Computed values

CoLa2BaS5 (I4/mcm) by DFT-r2SCAN => average on-site IFC (Ba) 44 N/m, average on-site IFC (La) 113 N/m, average on-site IFC (Co) 149 N/m, average on-site IFC (S) 97 N/m
GaCoMgO4 (P4122) by r2SCAN+U => average on-site IFC (Mg) 221 N/m, average on-site IFC (Co) 500 N/m, average on-site IFC (Ga) 331 N/m, average on-site IFC (O) 272 N/m